We ran r²SCANh on MgCd2WO6 in R3 and found that its computed minimum direct band gap is 3.62 eV and its density is 7.23 g/cm³.
When Ba5SnBr6 (barium tin bromide) in C2/m is calculated with r²SCAN+rVV10, the density is 3.92 g/cm³, the decomposition energy ΔEd (compound minus competing phases) is 94 meV/atom and the cohesive energy (E_coh) is 3.98 eV atom⁻¹.
When CuTiO3 in P4/nmm is calculated with r²SCAN+rVV10, the largest atom-resolved magnetic moment is 0.51 μ_B, the saturation magnetization is 0.00 T and the E(lowest non-FM order) − E(FM) is -81 meV per magnetic atom.
When MnAlSb2O6 in P1 is calculated with r²SCAN+rVV10, the heat of formation is -2.06 eV atom⁻¹.
We ran r²SCAN+U on Cs2Co2O5 in Cccm and found that its density is 4.17 g/cm³ and its decomposition energy ΔEd (compound minus competing phases) is 117 meV/atom.
We ran DFT (PBE) on yttrium disulfide in P2_1/c and found that its net magnetization is 0.00 Bohr magnetons per atom.
When MnCoPtSi (manganese cobalt platinum silicide) in F-43m is calculated with r2SCAN meta-GGA, the largest atom-resolved magnetic moment is 3.79 μ_B, the saturation magnetization is 1.34 T, the magnitude of the spin polarization at the Fermi level is 99 % and the E(lowest non-FM order) − E(FM) is 59.5 meV per magnetic atom.
We ran r²SCAN+U on Rb3Co4O8 (rubidium cobalt oxide) in P-4 and found that its density is 3.94 g/cm³ and its decomposition energy ΔEd (compound minus competing phases) is 65 meV/atom.
When LaAg in Cmcm is calculated with r2SCAN meta-GGA, the computed bandgap is 0.00 eV. When LaAg (Pm-3m) is measured, the band gap is 0 eV (a metal, no gap).
We ran r2SCAN meta-GGA on Hf6PdSb in Pm-3 and found that its net magnetization is 0.00 Bohr magnetons per atom.
When defect stannite HgIn2Te4 is calculated with r2SCAN meta-GGA, the net magnetization is 0.00 Bohr magnetons per atom.
We ran r²SCAN+U on LiMnFeF6 (lithium manganese iron fluoride) in P2_1 and found that its computed bandgap is 2.17 eV.
When Hf3BiN (hafnium bismuth nitride) in Pm-3m is calculated with DFT (PBE), the average volume per atom is 18.7 Å³/atom.
We ran r2SCAN meta-GGA on Hg2Pd3TiSe6 (mercury palladium titanium selenide) in P-3m1 and found that its average volume per atom is 21.4 Å³/atom.
We ran DFT (PBE) on OsPTe in P2_1/c and found that its average volume per atom is 19.1 Å³/atom.
We ran DFT (PBE) on Cs2Si2S5 in P-43m and found that its computed bandgap is 3.19 eV.